Simulation summary

We ran rev-vdW-DF2 on an ordered monolayer of the thiol C11H22S (R-SH → RS* + ½ H2, R = undec-10-enyl) on unmodified gold (111) (coverage 4.58 molecules nm⁻², 1 per surface cell) (remark: this kind of calculation missed its lab check; without the metal adatoms that real thiolates bind; such changes were mostly too negative; without the herringbone reconstruction) and found that its work function shift relative to the uncoated surface is -1.24 eV.
We ran r2SCAN+rVV10 on rev-vdW-DF2 geometries on an ordered monolayer of C6H6O (R-OH → RO* + ½ H2, R = phenyl) on unmodified iridium (111) (coverage 4.49 molecules nm⁻², 2 per surface cell) (remark: this kind of calculation missed its lab check; such changes were mostly too negative) and found that its work function shift relative to the uncoated surface is -1.33 eV.
We ran optB88-vdW on rev-vdW-DF2 geometries on an ordered monolayer of the thiol C4H10S (R-SH → RS* + H*, R = butyl, H* on a surface anion) on adsorbate-free GaN(10-10) (coverage 3.04 molecules nm⁻², 1 per surface cell) (remark: this kind of calculation missed its lab check; such changes were mostly too negative) and found that its Φ_coated − Φ_uncoated (step in E_vac at zero band bending) is -0.27 eV.
We ran optB88-vdW on rev-vdW-DF2 geometries on an ordered monolayer of the phosphonic acid C6H7O3P (R-PO(OH)2 → RPO3* + H2, R = phenyl) on unmodified rhodium (111) (coverage 3.22 molecules nm⁻², 1 per surface cell) (remark: this kind of calculation missed its lab check; such changes were mostly too negative; noisy by about 0.05 eV) and found that its work function shift relative to the uncoated surface is -1.09 eV.
We ran BEEF-vdW on rev-vdW-DF2 geometries on an ordered monolayer of the phosphonic acid C12H27O3P (R-PO(OH)2 → RPO3H* + H*, R = dodecyl, H* on a surface anion) on clean β-Ga2O3(010) (coverage 1.46 molecules nm⁻², 1 per surface cell) (remark: this kind of calculation missed its lab check; such changes were mostly too negative; protons moved, so the layer isn't quite the equation's product) and found that its Φ_coated − Φ_uncoated (step in E_vac at zero band bending) is 0.27 eV.
We ran BEEF-vdW on rev-vdW-DF2 geometries on an ordered monolayer of the sulfonic acid C12H26O3S (R-SO3H → RSO3* + H*, R = dodecyl, H* on a surface anion) on adsorbate-free MgO(100) (coverage 4.55 molecules nm⁻², 2 per surface cell) (remark: this kind of calculation missed its lab check; such changes were mostly too negative) and found that its Φ_coated − Φ_uncoated (step in E_vac at zero band bending) is 1.42 eV.
When an ordered monolayer of the amine C18H39N (R-NH2 → RNH2*, R = octadecyl) on bare tetragonal SrTiO3(001), TiO2-ended (coverage 4.95 molecules nm⁻², 3 per surface cell) is calculated with rev-vdW-DF2 (remark: this kind of calculation missed its lab check; such changes were mostly too negative), the Φ_coated − Φ_uncoated (step in E_vac at zero band bending) is -2.68 eV.
We ran r2SCAN+rVV10 on rev-vdW-DF2 geometries on an ordered monolayer of the carboxylic acid C7HF5O2 (R-COOH → RCOO* + ½ H2, R = pentafluorophenyl) on bare Al(111) (3.63 molecules per nm², 2 per cell) (remark: this kind of calculation missed its lab check; such changes were mostly too negative; a thicker slab binds a little more weakly) and found that its work function shift relative to the uncoated surface is -0.10 eV.
We ran BEEF-vdW on rev-vdW-DF2 geometries on an ordered monolayer of the alcohol C8H18O (R-OH → RO* + ½ H2, R = octyl) on unmodified molybdenum (110) (coverage 4.77 molecules nm⁻², 1 per surface cell) (remark: this kind of calculation missed its lab check; such changes were mostly too negative) and found that its work function shift relative to the uncoated surface is -2.00 eV.
We ran BEEF-vdW on rev-vdW-DF2 geometries on an ordered monolayer of the carboxylic acid C7HF5O2 (R-COOH → RCOO* + ½ H2, R = pentafluorophenyl) on unmodified cobalt (0001) (coverage 3.81 molecules nm⁻², 2 per surface cell) (remark: this kind of calculation missed its lab check; such changes were mostly too negative) and found that its work function shift relative to the uncoated surface is 0.35 eV.
We ran r2SCAN+rVV10 on rev-vdW-DF2 geometries on an ordered monolayer of the phosphonic acid C11H25O4P (R-PO(OH)2 → RPO3H* + H*, R = 11-hydroxyundecyl, H* on a surface anion) on bare wurtzite ZnO(10-10) (2.98 molecules per nm², 1 per cell) (remark: this kind of calculation missed its lab check; such changes were mostly too negative) and found that its Φ_coated − Φ_uncoated (step in E_vac at zero band bending) is -1.19 eV.
We ran r2SCAN+rVV10 on rev-vdW-DF2 geometries on an ordered monolayer of the amine C8H19N (R-NH2 → RNH2*, R = octyl) on adsorbate-free AlN(10-10) (coverage 4.32 molecules nm⁻², 2 per surface cell) (remark: this kind of calculation missed its lab check; such changes were mostly too negative; protons moved, so the layer isn't quite the equation's product) and found that its Φ_coated − Φ_uncoated (step in E_vac at zero band bending) is -0.22 eV.